Computed values

| Formula | Case | Functional | Remark | Desorption energy of the etching product [eV] |
|---|---|---|---|---|
| am-HfO2 with 6.7 F per nm² of surface | reaction Hf(NH3)* + 4 F* → Hf vacancy + HfF4(NH3)(g) at a top Hf atom (originally bonded to 5 F and 1 O), 1.19 nm² surface cell | ωB97M-V//r2SCAN+rVV10 | not checked against measurements; a state may be metastable; one patch of a glass that a learned potential made; the surface is metastable, as it has a lower form | 4.85 |
| (0001) surface of LaF3 | reaction La(NH3)* + 3 F* → La vacancy + LaF3(NH3)(g) at a top La atom (originally bonded to 9 F), 1.33 nm² surface cell | RPBE//r2SCAN+rVV10 | not checked against measurements | 2.76 |
| fluorinated α-Al2O3 (0001) surface with an F coverage of 10.2 nm⁻² | reaction AlI* + 2 F* → Al vacancy + AlF2I(g) at a top Al atom (originally bonded to 3 F and 3 O), after surface restructuring, in a cell of 1.37 nm² | r2SCAN+rVV10 | not checked against measurements; the starting site has a lower form; the surface has many rebuilt forms, and lower ones may exist | 4.78 |
| (010) surface of fluorinated β-Ga2O3, 11.6 F atoms/nm² | reaction Ga(OH)3* → Ga vacancy + Ga(OH)3(g) at a top Ga atom (originally bonded to 3 F and 2 O), 1.37 nm² surface cell | RPBE//r2SCAN+rVV10 | not checked against measurements; a state may be metastable; the surface is metastable, as it has a lower form | 2.68 |
| (-111) surface of β-ZrF4 | reaction Zr(HCOO)* + 3 F* → Zr vacancy + ZrF3(HCOO)(g) at a top Zr atom (originally bonded to 6 F), 1.80 nm² surface cell | RPBE//r2SCAN+rVV10 | not checked against measurements | 0.24 |
| bare bixbyite In2O3(111) | reaction InCl3(py)2* + 3 H* (on O) → In vacancy holding 3 H + InCl3(py)2(g) (py = pyridine) at a top In atom (originally bonded to 5 O), 1.78 nm² cell | HSE06-D3(BJ)//r2SCAN+rVV10 | not checked against measurements; a state may be metastable | 3.05 |
| ZnF2(110) with one added ZnF2 unit | reaction Zn* + 2 F* → ZnF2(g) at the added Zn atom (originally bonded to 5 F), 1.65 nm² cell | r2SCAN+rVV10 | not checked against measurements | 2.56 |
| (10-10) surface of LaCl3 | reaction La(CH3COO)* + 2 Cl* → La vacancy + LaCl2(CH3COO)(g) at a top La atom (originally bonded to 8 Cl), 1.96 nm² surface cell | r2SCAN+rVV10 | not checked against measurements | 5.03 |